We ran PBE+U on K9TiFe2F18 [P-3m1] and found that its cell parameter a is 6.280 Å and its unit cell dimension c is 16.92 Å.